Simulation summary

initially clean α-Al₂O₃(11̄02) surface with 0.8 O atoms per nm² each replaced by 2 Br, 1.22 nm² slab cell / r2SCAN+rVV10 (remark: from a provisional projection) / average ICOHP of the Br-Al bonds for added Br coordinated to 1 Al: -6.38 eV / mean Br-Al bond order (ICOBI) for added Br bonded to 1 Al: 0.80